Computed values

formula  space group  case  theory  remark  result
InSbTe3  -  sheet, uniaxially strained by -2% along a shortest lattice vector  DFT (PBE)  doubtful: the cells may differ in a second way, such as a distortion that only some of them made, so their differences needn't come from the stated change  strain energy -1.448 meV atom⁻¹; 2D uniaxial stress σ (positive in tension) -0.365 N/m
2H-carborundum  -  (0001) biaxial strain, ε = +2%  DFT (PBE)  -  strain energy 14.31 meV atom⁻¹; direction-averaged in-plane stress σ_ip (positive for tension) 10.75 GPa
Mg7SeTe6  #166  (0001) biaxial strain, ε = +2.4%  PET-OMat-S+D3(BJ) (machine-learned potential)  -  strain energy 9.062 meV atom⁻¹; direction-averaged in-plane stress σ_ip (positive for tension) 2.411 GPa
MgAl2  #227  (001) biaxial strain, ε = +0.75%  MEAM (force field)  -  strain energy 0.544 meV atom⁻¹; direction-averaged in-plane stress σ_ip (positive for tension) 0.607 GPa
SnPt2S3Se3  #156  under uniaxial strain of +1.5% in the [11-20] direction, other dimensions fixed  rev-vdW-DF2  -  strain energy 2.211 meV atom⁻¹; applied uniaxial stress (σ > 0 for tension) 2.317 GPa
VCr3Si4  #146  (0001) biaxial strain, ε = +0.8%  PET-OMat-S (machine-learned potential)  -  strain energy 1.672 meV atom⁻¹; direction-averaged in-plane stress σ_ip (positive for tension) 2.658 GPa
W3MoO12  P4/mmm  -2% uniaxial strain along [001]  SevenNet-l3i5 (machine-learned potential)  -  strain energy 10.88 meV atom⁻¹; applied uniaxial stress (σ > 0 for tension) -12.47 GPa
tiemannite (mercury(II) selenide)  -  (111) biaxial strain, ε = +1.2%  r2SCAN+rVV10  -  strain energy 1.966 meV atom⁻¹; direction-averaged in-plane stress σ_ip (positive for tension) 0.947 GPa
WMoS2Se2  #187  ε_biax = +3.6% in the (0001) plane, all other strains zero  MACE-MPA-0+D3(BJ) (machine-learned potential)  -  strain energy 39.60 meV atom⁻¹; direction-averaged in-plane stress σ_ip (positive for tension) 8.248 GPa
ScPb2TaO6  #38  (001) biaxial strain, ε = -1%  DFT (r2SCAN)  -  strain energy 2.425 meV atom⁻¹; direction-averaged in-plane stress σ_ip (positive for tension) -2.849 GPa
Mn3IrAl3Sn  #187  (0001) biaxial strain, ε = -0.8%  MACE-MPA-0 (machine-learned potential)  -  strain energy 1.201 meV atom⁻¹; direction-averaged in-plane stress σ_ip (positive for tension) -1.688 GPa
WTiMoS6  -  sheet, uniaxial strain of -0.5% in the sheet plane, transverse to the shortest primitive vector  CHGNet 0.3.0 (machine-learned potential)  -  strain energy 0.142 meV atom⁻¹; 2D uniaxial stress σ (positive in tension) -0.316 N/m